formula; case; functional; remark; result
product complex (PC) for HfCl₃F + HCl → HfCl₄ + HF (protolysis, gas phase); multiplicity: singlet; ωB97X-D3(BJ); -; "entropy relative to the separated reactants at 298 K and 1 bar -125.8 J/(mol K); Σq_Hirshfeld (atoms of reactant 1) -0.03 e"
intermediate of the gas-phase ligand exchange Ti(N(CH3)2)2Cl2 + SiH2Cl2 → Ti(N(CH3)2)Cl3 + SiH2ClN(CH3)2; 2S+1 = 1, both reactant-side and product-side bonds present; ωB97X-D3(BJ); -; "entropy relative to the separated reactants at 298 K and 1 bar -203.7 J/(mol K); Σq_Hirshfeld (atoms of reactant 1) 0.13 e"
reactant complex of the gas-phase oxidative addition Rh(MeCp) + CH4 → RhH(MeCp)(CH3); spin triplet; ωB97X-D3(BJ); -; "entropy relative to the separated reactants at 298 K and 1 bar -119.6 J/(mol K); bond length d_Rh–H of the additional bond between the two reacting species 2.07 Å; Mayer bond order (MBO) of the additional Rh–H bond linking the reactants 0.12; Σq_Hirshfeld (atoms of reactant 1) -0.06 e; net spin population on the first reactant fragment 1.90"
the reactant complex of the gas-phase oxidative addition NbHCp2 + SiH2Cl2 → NbH2(SiHCl2)Cp2; triplet; ωB97X-D3(BJ); -; "entropy relative to the separated reactants at 298 K and 1 bar -150.0 J/(mol K); Σq_Hirshfeld (atoms of reactant 1) 0.08 e; net spin population on the first reactant fragment 1.96"
the reactant complex of the gas-phase ligand exchange Al(C2H5)F2 + Zn(C2H5)2 → Al(C2H5)2F + Zn(C2H5)F; singlet; ωB97X-D3(BJ); -; "entropy relative to the separated reactants at 298 K and 1 bar -175.8 J/(mol K); Σq_Hirshfeld (atoms of reactant 1) -0.25 e"
pre-reaction complex of the gas-phase ligand exchange RhH₂Cl + SiH₄ → RhH₃ + SiH₃Cl; multiplicity: singlet; ωB97X-D3(BJ); -; "entropy relative to the separated reactants at 298 K and 1 bar -128.7 J/(mol K); bond length d_Rh–Si of the additional bond between the two reacting species 2.37 Å; Mayer bond order (MBO) of the additional Rh–Si bond linking the reactants 0.71; Σq_Hirshfeld (atoms of reactant 1) -0.03 e"
product complex of the gas-phase protolysis W((CH3)3CN)2(N(CH3)2)2 + N2H4 → W((CH3)3CN)2(N(CH3)2)(NH2NH) + HN(CH3)2; multiplicity: singlet; ωB97X-D3(BJ); -; "entropy relative to the separated reactants at 298 K and 1 bar -201.5 J/(mol K); Σq_Hirshfeld (atoms of reactant 1) 0.05 e"
reactant complex of the gas-phase abstraction Mo((CH3)3CN)2Cl2 + CH3 → Mo(CH3C(CH2)(CH3)N)((CH3)3CN)Cl2 + CH4; 2S+1 = 2; ωB97X-D3(BJ); -; "entropy relative to the separated reactants at 298 K and 1 bar -123.9 J/(mol K); bond length d_Mo–C of the additional bond between the two reacting species 2.92 Å; Mayer bond order (MBO) of the additional Mo–C bond linking the reactants 0.27; Σq_Hirshfeld (atoms of reactant 1) -0.05 e; net spin population on the first reactant fragment 0.15"
product complex of the gas-phase ligand exchange Rh(acac)(cod) + SiH3N(CH3)2 → Rh(N(CH3)2)(cod) + SiH3OC(CH3)(CHC(CH3)(O)); "singlet; acac: acetylacetonate, cod: 1,5-cyclooctadiene"; ωB97X-D3(BJ); -; "entropy relative to the separated reactants at 298 K and 1 bar -202.2 J/(mol K); bond length d_Rh–Si of the additional bond between the two reacting species 2.63 Å; Mayer bond order (MBO) of the additional Rh–Si bond linking the reactants 0.30; bond length d_Rh–H of the additional bond between the two reacting species 1.67 Å; Mayer bond order (MBO) of the additional Rh–H bond linking the reactants 0.49; Σq_Hirshfeld (atoms of reactant 1) 0.15 e"
pre-reactive complex for the protonolysis reaction BBr₃ + CH₃CH(CH₃)OH → BBr₂OCH(CH₃)₂ + HBr in the gas phase; multiplicity: singlet; ωB97X-D3(BJ); -; "entropy relative to the separated reactants at 298 K and 1 bar -173.6 J/(mol K); Σq_Hirshfeld (atoms of reactant 1) -0.39 e"
reactant complex of the gas-phase silylation Co(tmeda)Cl2 + SiHCl3 → Co(SiCl3)(tmeda)Cl + HCl; "quartet; tmeda: tetramethylethylenediamine"; ωB97X-D3(BJ); -; "entropy relative to the separated reactants at 298 K and 1 bar -164.9 J/(mol K); Σq_Hirshfeld (atoms of reactant 1) 0.01 e; net spin population on the first reactant fragment 3.00"
the product complex of the gas-phase ligand exchange TaH(CH3)2Cl2 + AlH3 → TaH2(CH3)Cl2 + AlH2(CH3); singlet; ωB97X-D3(BJ); -; "entropy relative to the separated reactants at 298 K and 1 bar -157.2 J/(mol K); bond length d_Ta–Al of the additional bond between the two reacting species 2.80 Å; Mayer bond order (MBO) of the additional Ta–Al bond linking the reactants 0.39; bond length d_Ta–H of the additional bond between the two reacting species 1.90 Å; Mayer bond order (MBO) of the additional Ta–H bond linking the reactants 0.50; Σq_Hirshfeld (atoms of reactant 1) -0.10 e"
reactant complex of the gas-phase ligand exchange Ni(acac)2 + SiCl4 → Ni(acac)Cl + SiCl3OC(CH3)(CHC(CH3)(O)); "triplet; acac: acetylacetonate"; ωB97X-D3(BJ); a ground state's spin is unsure; entropy relative to the separated reactants at 298 K and 1 bar -163.8 J/(mol K)
product complex of the gas-phase abstraction Si(CH3)3(N(CH3)2) + O → Si(CH3)3(N(CH2)(CH3)) + OH; spin triplet; ωB97X-D3(BJ); -; "entropy relative to the separated reactants at 298 K and 1 bar -105.4 J/(mol K); Σq_Hirshfeld (atoms of reactant 1) 0.20 e; net spin population on the first reactant fragment 1.01"
the reactant complex of the gas-phase abstraction Rh(acac)3 + CH3 → Rh(CH3C(O)CHC(CH2)O)(acac)2 + CH4; "doublet; acac: acetylacetonate"; ωB97X-D3(BJ); -; "entropy relative to the separated reactants at 298 K and 1 bar -93.3 J/(mol K); Σq_Hirshfeld (atoms of reactant 1) 0.02 e; net spin population on the first reactant fragment 0.03"
pre-reactive complex for the protonolysis reaction Zr(NH₂)Cl₃ + NH₃ → Zr(NH₂)₂Cl₂ + HCl in the gas phase; multiplicity: singlet; ωB97X-D3(BJ); -; "entropy relative to the separated reactants at 298 K and 1 bar -164.6 J/(mol K); Σq_Hirshfeld (atoms of reactant 1) -0.26 e"